[GGA-PBEsol] otherwise hydrogen-terminated Si(110) surface, band of the antisymmetric deformation of GeH3 bonded to Si (2 modes per cell) at the reacting site after the step GeH4(g) → GeH3* + H* (at two bonded surface atoms (bare Si and bare Si)), 1.3 nm² cell (remark: not checked against measurements; the product may have lower forms; rough, from few k-points): in-plane IR intensity per cell (x + y) = 130 km/mol
[GGA-PBEsol] OH-terminated amorphous SiO₂ (4.1 OH nm⁻²), band of the bend of OH bonded to Si (mixed with the Si-O stretch of OH bonded to Si; motion of the slab's own bonds; the 4th highest in wavenumber of 4 such; one mode per cell) at the reacting site before the step O-H* + SiMe2(NMe2)2 → O-SiMe(NMe2)2* + CH4, 1.5 nm² cell (remark: not checked against measurements; one small patch, and a learned potential made the glass; less sure, as it couples to atoms that were held): out-of-plane IR intensity per cell = 14 km/mol